| Formula | Method | Energy at the step's foot relative to the terrace [eV] |
|---|---|---|
| single Ir adatom at an A-type step on Ir(111) | r2SCAN+rVV10 | -1.717 |